Tl2InGaSe4 (space group I-42m) by rev-vdW-DF2 (remark: doubtful: it includes the strain energy of another functional's geometry) -> ΔH_mix relative to TlInSe2 (I4/mcm) and TlGaSe2 (I4/mcm) 1.188 meV/atom